Computed values

| Formula | Symmetry | Method | B0 [GPa] |
|---|---|---|---|
| PdZn5 | Cmmm | DFT (r2SCAN) | 119 |
| HfMoO4 | I41/amd | r2SCAN+U | 278 |
| Ag5Pb2O6 | P-31m | DFT (r2SCAN) | 107 |
| Ba3YB9O18 | P63/m | DFT (r2SCAN) | 58 |
| Sc6AlSb2 | P-62m | DFT (r2SCAN) | 73 |
| Sr4V3O10 | Immm | r2SCAN+U | 158 |
| Y2ScZrSb4 | P2/m | r2SCAN+rVV10 | 76 |
| Sc2PdGa8 | P4/mmm | DFT (r2SCAN) | 90 |